Simulation summary

With r2SCAN, we obtain for Y₂Pd₂Pt₄Si (yttrium palladium platinum silicide) in I4/mmm, no. 139 a mean Bader basin volume V_Bader of Y of 13.9 Å^3, a mean Bader basin volume V_Bader of Pd of 18.4 Å^3, a mean Bader basin volume V_Bader of Pt of 22.0 Å^3 and a mean Bader basin volume V_Bader of Si of 7.0 Å^3.